Computed values

zinc indium gallium oxide ZnInGaO4 in R3m, gold on the zinc site, ordered host, 1×10²⁰ defects per cm³ in charge state +1, excluding free-carrier scattering
functional: PBEsol (partly with r²SCAN force constants) + T-matrix and Boltzmann transport
remark: the same calculation in r2SCAN missed its lab check on dopants that give free carriers; the real, disordered material conducts heat much less well
mean phonon-defect scattering rate from the mass change alone (1.5 THz): 6.0 ns⁻¹

β-Ga2O3 in C2/m, tungsten on the gallium site, six-fold coordinated Ga site, charge +2, 1 unpaired spin, without free-carrier scattering, 1e20 cm⁻³
functional: r²SCAN + T-matrix and Boltzmann transport
remark: this method missed its lab check on dopants that give free carriers; leaves out scattering by the defect's spin or reorientation; the longest shear waves are probably too slow
mean phonon-defect scattering rate from the mass change alone (1 THz): 0.25 ns⁻¹